Tl₂ZnSiTe₄ (I4̄2m, No. 121) | PET-OMat-S (machine-learned potential) | C44: 9.05 GPa | Poisson's ratio (Hill): 0.284 | v_L (polycrystal): 2.286 km/s | v_t (polycrystal): 1.256 km/s | Debye temperature from elastic constants: 131.3 K
AuCuS₄ (P2/c, No. 13) | r²SCAN | absorption edge at α = 10 μm⁻¹: 0.765 eV | reflectance at 589 nm: 35.84 % | refractive index at 589 nm: 1.911 | extinction coefficient k at 589 nm: 1.855 | refractive index at 193 nm: 2.124 | extinction coefficient k at 193 nm: 1.422
(010) ordered Hf₁.₅Zr₀.₅CN surface (C2/m, No. 12), 4.9 Å slab | r²SCAN | work function Φ: 3.33 eV
theta-tantalum(III) nitride, Rh dopant on a Ta site (RhTa), sublattice concentration 1/18 | r²SCAN | unit-cell parameter a: 2.939 angstrom | lattice parameter c: 2.883 angstrom | mean distance between the dopant and its 6 nearest neighbours: 2.373 angstrom | relative change in mean atomic volume: 0.147 %